Calculated properties

When α-manganese sulfate is calculated with r2SCAN+U, the isochoric temperature derivative of pressure at 300 K from r2SCAN with a Hubbard U correction is 2.07 MPa/K.